PtTe$_{5}$ (space group Cmmm), Au-on-Pt substitution, 1 in 6 / DFT (r2SCAN) / density of states within about 0.4 eV of the Fermi level: 0.293 states/eV per atom
Ti$_{2}$CoCu$_{3}$Al$_{2}$ (space group Pm), neutral Ti-site vacancy (next to 4 Al, 6 Cu and 4 Ti), 32-atom cell / r2SCAN+rVV10 / density of states within about 0.4 eV of the Fermi level: 0.595 states/eV per atom